formula; space group; method; volume [Å³ per atom]
ordered Hg0.2Zn0.8Se0.4Te0.6; R3m; PBEsol; 27